Simulation summary

CdHg4S2Se3 (Imm2); PBEsol; lowest zone-center optical phonon frequency (negative if imaginary) 18.55 cm^-1
Sr2HfPbO6 (P21/c, no. 14), (010) slab, t_film = 5.9 Å; PBEsol; surface energy 1.04 J m⁻²
Al2CO (aluminum monoxycarbide) (I-42d, no. 122), N_O center, 1 out of 8; LDA (remark: doubtful: it includes the strain energy of another functional's geometry); ΔE_sub 3.93 eV
ScTi2Al4 (I4/mmm, no. 139); HSE06; density of states within about 0.4 eV of the Fermi energy 0.628 states/eV per atom
Ca2Zn3In (Cm, no. 8), (010) slab, t_film = 4.5 Å; r²SCAN; electron work function 3.26 eV
antifluorite magnesium plumbide, Cu_Mg center, 1 out of 16; r²SCAN; density of states within about 0.4 eV of the Fermi energy 0.143 states/eV per atom
RaAgPoF (P4/nmm, no. 129), (100) slab, t_film = 4.7 Å; PBEsol; surface energy 0.37 J m⁻²
Ni3Fe3Cu2 (Cmmm, no. 65); HSE06; ΔHf -0.04 eV per atom
CaRuCuSi2 (I-4m2, no. 119), (100) slab, t_film = 6.0 Å; PBEsol; computed E_gap 0.00 eV
Zr6Mo3W (Amm2, no. 38); PET-MAD-S 1.6 (machine-learned potential); transverse acoustic velocity vT in polycrystalline form 1.105 km/s; Debye temperature derived from elastic moduli 138.2 K
AgCd2GaSe4 (I-42m, no. 121), Ge_Ga center, 1 out of 5; LDA (remark: doubtful: the moment doesn't fit the electron count, so bands are partly filled on this k-mesh); computed electronic gap between occupied and empty levels 0.000 eV
Hg2Zn2Se3Te (P-4m2, no. 115), neutral Zn_Se center (next to 4 Zn), 32-atom supercell, referenced to the pure elements; HSE06 (remark: doubtful: it includes the strain energy of another functional's geometry); ΔEf 4.51 eV
FrRuF6 (R-3m, no. 166), (11-20) slab, t_film = 4.1 Å; r2SCAN+D3(BJ); maximum local spin moment 1.835 Bohr magnetons
CsAgCl3 (I4/mmm), K substituting for Cs, 1 in 6; vdW-DF2; ΔE_sub 0.48 eV
Pb4CdS5 (Immm, no. 71), (010) slab, t_film = 11.7 Å; r²SCAN; VBM depth below vacuum 4.49 eV
In4GaAs5 (R3m, no. 160), (11-20) slab, t_film = 8.5 Å; LAK; E_vac − E_CBM 3.84 eV
Hf2V2S4TeSe3, nanosheet; rVV10 (remark: doubtful); electron work function 5.47 eV
LaYS2 (R-3m, no. 166), (11-20) slab, t_film = 7.9 Å; PBEsol; computed E_gap 0.00 eV
Ti3Pt2PdZn2Al (Amm2, no. 38), neutral Pt_Zn center, 27-atom supercell, referenced to the pure elements; r²SCAN; ΔEf -0.82 eV
Sc3ZnAl2 (P4/mmm), (110) surface, 9.3 Å film; LDA; computed E_gap 0.00 eV
SrAl2Te4, slab cut parallel to the (100) plane, ~12 Å thick, indexed on the ordered crystal's axes, outermost Te replaced by Se; PBEsol; VBM depth below vacuum 5.44 eV
CsPb2F5 (I4/mmm, no. 139), (100) slab, t_film = 9.4 Å; HSE06 (remark: doubtful: the cells may differ in a second way, such as a distortion that only some of them made, so their differences needn't come from the stated change); VBM depth below vacuum 6.37 eV
V3W (P4/mmm, no. 123), Nb_W center, 1 out of 8; PBEsol; density of states within about 0.4 eV of the Fermi energy 1.346 states/eV per atom
Ti2Pt (I4/mmm, no. 139), (100) slab, t_film = 9.4 Å; r²SCAN; electron work function 3.74 eV
Cd2Mg2STe3 (Cm, no. 8); HSE06; computed E_gap 1.90 eV
Ta4Rh5In (P4/mmm, no. 123); HSE12s; density of states within about 0.2 eV of the Fermi energy 0.607 states/eV per atom
Ac4Cu3AgO4SeS3 (Cm, no. 8); r²SCAN; ΔHf -2.24 eV per atom
Y2AgNi3Ge4 (C222, no. 21), Al_Ge center (site 2 of 3), 1 out of 12; LDA (remark: doubtful: it includes the strain energy of another functional's geometry); ΔE_sub -0.13 eV
Y7Co2Te2 (Imm2, no. 44), Se_Te center (8-fold site), 1 out of 6; r²SCAN; density of states within about 0.4 eV of the Fermi energy 0.843 states/eV per atom
La2YNi2B2N3 (I4/mmm), S substituting for N (next to 1 B), 1 in 15; r²SCAN; density of states within about 0.4 eV of the Fermi energy 0.389 states/eV per atom
Ag4Al3 (Cm), (010) surface, 7.4 Å film; HSE06 (remark: doubtful: it includes the strain energy of another functional's geometry); surface energy 0.92 J m⁻²
TaNbRu4Co2 (P4/mmm, no. 123), neutral Nb_Ta center, 32-atom supercell, referenced to the pure elements; BEEF-vdW (remark: doubtful: it includes the strain energy of another functional's geometry); ΔEf 0.19 eV